Simulation summary

compound	space group	system	method	remark	result	experiment
Ga5P2AsSb2	#8	-	PBEsol	-	hole effective mass (harmonic mean over directions) 0.075 m0	-
YScGa4N6	#8	-1.6% (100) biaxial strain	PBEsol	doubtful	hole effective mass (harmonic mean over directions) 2.219 m0	-
Cd2Zn3Se2Te3	#160	-	r²SCAN	-	hole effective mass (harmonic mean over directions) 0.305 m0	-
MgPbO2	#99	-	rev-vdW-DF2	doubtful	hole effective mass (harmonic mean over directions) 1.216 m0	-
InAlSb2	#156	-1.5% (0001) biaxial strain	PBEsol	-	hole effective mass (harmonic mean over directions) 0.094 m0; energy difference ΔE with respect to the unstrained lattice 5.245 meV atom⁻¹; mean in-plane stress σ∥ (positive = tensile) -1.621 GPa	-
ZrCuSiAs-type LaMnAsO	-	at a pressure of 4 GPa	SCAN	-	hole effective mass (harmonic mean over directions) 0.394 m0; highest spin magnetic moment among all atomic sites 3.901 μB	LaMnAsO (ZrCuSiAs type, P4/nmm) at ambient pressure: ordered moment = 3.34 μB (for Mn, G-type antiferromagnetic, approximate value)
Cs3Bi	Fm-3m	on the lattice of Cs3Sb	mBJ	-	hole effective mass (harmonic mean over directions) 0.870 m0	-
GeTiO3	#221	-	PBEsol	doubtful	hole effective mass (harmonic mean over directions) 1.429 m0	-